Calculated properties

A (10-11) slab of trigonal Ti2GeO6 (P-31m, #162) was studied in r2SCAN+U+rVV10, where its surface formation energy equals 1.01 J m-2.
Within DFT (r2SCAN), hexagonal SnPb3Zr5 (P6_3/mcm, #193) is found to have a formation energy from the elements of -0.46 eV/atom.
A (110) slab of tetragonal Al3Fe (P4_2/mnm, #136) (spin-unpolarized) was studied in DFT (r2SCAN), where its surface formation energy equals 1.98 J m-2.
Within r2SCAN+U, hollandite-type Ti6BaO12 (I4/m, #87) is found to have a crystallographic density Dx of 4.44 g/cm^3 and a ΔE vs. competing phases of 0 meV/atom.
tetragonal Al2ZnS4 (I-4, #82) was studied in DFT (r2SCAN), where its formation energy from the elements equals -1.21 eV/atom.
Within r2SCAN+rVV10, Rb2TeCl4 (I4/mmm) is found to have an average volume per atom of 32.9 Å³ per atom.
Within hybrid DFT (HSE06), monoclinic Ti2ZrO6 (C2/m, #12) is found to have a calculated direct band gap of 4.88 eV, a calculated electronic band gap Eg with SOC included of 4.67 eV, a crystallographic density Dx of 4.56 g/cm^3 and a ΔE vs. competing phases of 53 meV/atom. Measurements on Ti2ZrO6 (srilankite, Pbcn) find a density of 4.77 g/cm³.
Within DFT (r2SCAN), triclinic Sc7AgB24O48 (P1, #1) (remark: the magnetic order is undecided) is found to have a total magnetic moment per atom of 0.03 μ_B/atom.